DFT results

Pb1 S3 Ta1 (space group #28)
functional: r2SCAN+rVV10
remark: the magnetic order is undecided
magnetization M: 0.01 Bohr magnetons per atom

Nb1 Pd1 S2 (space group #194)
functional: r2SCAN meta-GGA
volume per atom: 18.0 A^3/atom

Sc1 Zr3 (space group #221)
functional: GGA-PBE
volume per atom: 23.2 A^3/atom

Ag2 O4 W1 (space group #55)
functional: r2SCAN+rVV10
ΔH$_f$: -1.32 eV per atom
experimental value: Ag2 O4 W1 (phase not stated): formation enthalpy = -221.2 kcal/mol (298 K)

La1 Sn1 Zn1 (space group #187)
functional: r2SCAN meta-GGA
ΔH$_f$: -0.74 eV per atom

Cl7 Cs1 Er2 (space group #5)
functional: vdW-DF3-opt2
remark: 4f moments left out
magnetization M: 0.00 Bohr magnetons per atom

pyrochlore Lu$_2$V$_2$O$_7$, double counting: following, kelvin: 600
functional: PBEsol+DMFT at 600 K with no U on the anions, paramagnetic
gap in the paramagnetic DMFT spectral function: 0.2 eV
largest PM-state long-lived site magnetic moment along one axis calculated with DMFT: 1.0 Bohr magnetons
largest DMFT instantaneous local moment m$_{inst}$ along the spin quantisation axis: 1.60 Bohr magnetons

As2 La1 Mn2 (space group #139)
functional: r2SCAN meta-GGA
density: 6.46 g/cc
energy relative to the most stable decomposition products: 9 meV atom⁻¹
cohesive energy per atom: 4.17 eV per atom
total density of states (TDOS) at E$_F$: 0.41 per eV per atom